Simulation summary

[RPBE//rev-vdW-DF2] the reaction CH3C(O)CHC(CH2)O* → CH3C(O)CHCCH2* + O* on Sc/Si-terminated ScSi(010) (axes c < a < b) (remark: not checked against measurements; the program warned about an electronic state): reaction energy at infinite separation of the adsorbed species = -0.14 eV
[optB88-vdW//r²SCAN+rVV10] clean ruthenium (0001) surface, reaction HfCp2Cl2 → Hf(C5H5)2Cl* + Cl* (HfCp2Cl2 = dichlorobis(cyclopentadienyl)hafnium) at a full inhibitor layer of aniline (bound by aniline → C6H6N* + ½ H2; 1.9 per nm²), less one molecule per cell,, in-plane cell area 1.57 nm² (remark: not checked against measurements): reaction energy from the separated reactants to the adsorbed products = -1.52 eV
[rev-vdW-DF2//r²SCAN+rVV10] hydroxylated hexagonal La2O3(0001), with 10.0 OH per nm², etch step *La + *OH + HBr(g) → *La-Br + H2O(g) (HBr turning OH into H2O), 1.20 nm² slab cell (remark: not checked against measurements; the surface has many forms, and lower ones may exist; the surface is metastable, as it has a lower form): reaction energy from the separated reactants to the separated products = -1.18 eV, minimum ΔE_rxn over the sites sampled (separated reactants → separated products) = -1.34 eV, reaction energy with products still adsorbed, relative to the separated reactants = -1.49 eV
[r²SCAN on r²SCAN+rVV10 geometries] amorphous carbon-doped silicon oxide (SiCOH) with a methyl/Si molar ratio of one third (represented by Si₃₀C₁₀O₅₅H₃₀), reaction Si-CH3 + H2O → Si-OH + CH4 of one molecule with one Si-CH3 bond, mean of representative bonds, n = 3 (remark: the same calculation in r2SCAN+rVV10 missed its lab check on reaction energies; the glass is a bond-switching model): overall reaction energy from the separated molecule and glass to the reacted glass and gaseous by-product (negative if exothermic) = -1.21 eV